Simulation summary

- N-vacancy defect near the interface between Al2O3 and Al0.25Ga0.75N(0001), d = 6.1 Å from interface 2 into Al0.25Ga0.75N, (000-1) N-face of Al0.25Ga0.75N abutting Al2O3, NN: 4 Ga: HISS (remark: one site in one model; the same calculation in HSE06 missed its lab check) effective electron correlation energy, U_eff, of the defect in charge state +1 2.64 eV, effective electron correlation energy, U_eff, of the defect in charge state 0 -0.20 eV
- O vacancy near the interface of amorphous SiO2 on monolayer MoS2, site in the amorphous SiO2 film, 3.5 Å off interface 2, CN = 2 (Si): HISS (remark: one site in one model; includes a wider rearrangement of the stack; not converged with the cell's size; the same calculation in HSE06 missed its lab check) effective electron correlation energy, U_eff, of the defect in charge state +1 -0.84 eV
- interstitial O near the interface of orthorhombic Hf0.5Zr0.5O2(100) on amorphous SiO2, 4.8 Å into the amorphous SiO2 from interface 1, bonded to 2 Si at charge 0, bonded to 2 Si at charge -2: HISS (remark: one site in one model; the defect moves or rebonds away from this site; its depth differs with its charge; the same calculation in HSE06 missed its lab check) effective electron correlation energy, U_eff, of the defect in charge state -1 -0.36 eV
- interstitial H near the Si2N2O/Si(001) interface, site in a-Si2N2O at 0.8 Å from interface no. 1, coordinated by 1 Si in the +1 state and by 1 Si in the -1 state: HSE06 (remark: one site in one model; includes a wider rearrangement of the stack; this method missed its lab check) effective electron correlation energy, U_eff, of the defect in charge state 0 0.27 eV
- missing Si atom near the SiO2/4H-SiC(11-20) interface, in 4H-SiC at 0.7 Å from interface 1, a (3C, 1O)-coordinated site: r2SCAN (remark: one site in one model; a lower electronic state wasn't relaxed; not converged with the cell's size; the same calculation in HSE06 missed its lab check) effective electron correlation energy, U_eff, of the defect in charge state -3 0.51 eV
- substitutional Ga on the As site near the interface of Al2O3 on cation-terminated In0.5Ga0.5As(001), interface 1 (Al2O3 on the upper cation-terminated (001) face of In0.5Ga0.5As), 5.0 Å into In0.5Ga0.5As, bonded to 2 Ga + 2 In: TASK (remark: one site in one model; the same calculation in HSE06 missed its lab check) effective electron correlation energy, U_eff, of the defect in charge state -1 0.41 eV
- a Ga vacancy near the interface of SiO2 on GaN(1-100), 0.6 Å into the GaN from interface 2, at a site bonded to 3 N + 1 O: TASK (remark: one site in one model; includes a wider rearrangement of the stack; the carrier is trapped on other atoms nearby; not converged with the cell's size; the same calculation in HSE06 missed its lab check) effective electron correlation energy, U_eff, of the defect in charge state +2 -0.43 eV, effective electron correlation energy, U_eff, of the defect in charge state +1 2.42 eV, effective electron correlation energy, U_eff, of the defect in charge state 0 0.30 eV
- W vacancy near the interface of amorphous HfO2 on monolayer WSe2, depth 3.2 Å in the WSe2 monolayer from interface 2, 6 Se neighbours: HISS (remark: one site in one model; the carrier is trapped on other atoms nearby; the same calculation in HSE06 missed its lab check) effective electron correlation energy, U_eff, of the defect in charge state 0 0.30 eV
- N on O's site near the interface of amorphous SiO2 on amorphous InGaZnO4, 0.3 Å into the amorphous SiO2 from interface 1, at a site bonded to 1 In + 1 Si + 1 Zn: TASK (remark: one site in one model; includes a wider rearrangement of the stack; not converged with the cell's size; the same calculation in HSE06 missed its lab check) effective electron correlation energy, U_eff, of the defect in charge state +2 -0.64 eV, effective electron correlation energy, U_eff, of the defect in charge state +1 -0.14 eV, effective electron correlation energy, U_eff, of the defect in charge state 0 0.78 eV
- O vacancy in the vicinity of the a-HfO2/a-La2O3 interface, site in the amorphous HfO2 film, 5.2 Å off interface 2, CN = 3 (Hf): r2SCAN (remark: one site in one model; not converged with the cell's size; the same calculation in HSE06 missed its lab check) effective electron correlation energy, U_eff, of the defect in charge state -1 0.25 eV
- interstitial H near the interface of Hf0.5Zr0.5O2/SiO2 on Si(001), 1.7 Å into the amorphous SiO2 from interface 2, the first interface of SiO2 with Hf0.5Zr0.5O2, bonded to 1 O at charge +1, bonded to 2 Hf at charge -1: r2SCAN (remark: one site in one model; its depth differs with its charge; the same calculation in HSE06 missed its lab check) effective electron correlation energy, U_eff, of the defect in charge state 0 -4.27 eV
- N_O near the SiO2/Si3N4 interface, site in the amorphous SiO2 film, 1.4 Å off interface 2, CN = 2 (Si): HSE06 (remark: one site in one model; this method missed its lab check) effective electron correlation energy, U_eff, of the defect in charge state 0 1.02 eV
- V_Ga near the Al2SiO5/GaN(0001) interface, d = 6.1 Å from interface 1 into GaN, (0001) Ga-face of GaN abutting Al2SiO5, NN: 4 N: HSE06 (remark: one site in one model; a broken-symmetry spin state; this method missed its lab check) effective electron correlation energy, U_eff, of the defect in charge state 0 0.62 eV
- nitrogen incorporated in place of oxygen in an amorphous In-Ga-O network (In-to-Ga ratio of 1 to 5), mean across sites: HISS (remark: a learned potential made the glass; not checked against measurements, and a related check on crystals missed; a single hole may be bound too weakly) effective electron correlation energy (U) 0.46 eV
- N substituting for O near the a-Al2O3/a-In3GaZn2O8 interface, site with 2 Ga and 1 Zn neighbors in amorphous In3GaZn2O8, 2.4 Å away from interface 1: TASK (remark: one site in one model; includes a wider rearrangement of the stack; not converged with the cell's size; its depth differs with its charge; the same calculation in HSE06 missed its lab check) effective electron correlation energy, U_eff, of the defect in charge state +4 -0.52 eV
- nitrogen incorporated in place of oxygen in an amorphous In-Zn-O network (In-to-Zn ratio of 1 to 2), O site, original bond lengths Zn–O 2.00 Å, In–O 2.08 Å, Zn–O 2.09 Å, In–O 2.09 Å: r2SCAN (remark: a learned potential made the glass; not checked against measurements, and a related check on crystals missed; a single hole may be bound too weakly; one site in one model; may include the glass's own relaxation; includes a lasting rearrangement of the glass; a lower form of another sort isn't counted) effective electron correlation energy (U) -0.56 eV